| compound | symmetry | system | functional | remark | ¹⁰³Rh isotropic hyperfine parameter a [MHz] | anisotropic ¹⁰³Rh hyperfine constant b (A∥ = a + 2b) [MHz] |
|---|---|---|---|---|---|---|
| ordered Hf0.5Zr0.5O2 | Pc, monoclinic | Rh on the Hf site, polar orthorhombic phase, Hf and Zr in alternate (001) planes, charge -2, spin 1/2, about C1 symmetry, nucleus: Rh with 5 O at 2.08 to 2.26 Å, part of the defect and with the most spin | PBEsol on HSE06 geometries | transition-metal guests' couplings missed their lab check; the orbital term is left out, and may be large | -17.2 | -22.6 |